DFT results

[DFT-LDA] Ba2MoWO8 [#82]: E_mix (ref. BaMoO4 and BaWO4, both I41/a) = 0.123 meV/atom